DFT results

With PBEsol+SOC, we obtain for cubic PbAu3 [#221] (at the lattice parameters of Pd3Pb) (remark: doubtful) a mean Fermi velocity ⟨v_F⟩ of 8.241 10⁵ m/s.

In the lab, NaCl (Fm-3m) at ambient pressure shows a band gap of 8.6 eV (298 K). With DFT-HSE06, we obtain for NaCl (P = 8 GPa) a calculated E_gap of 7.5 eV.

Calculations on orthorhombic Mo2TaNb [#65] with DFT-PBEsol yield a calculated E_gap of 0.0 eV.

Calculations on Na2Te [Fm-3m] (at 1.5 GPa) with HSE06@PBE yield a calculated E_gap of 3.0 eV.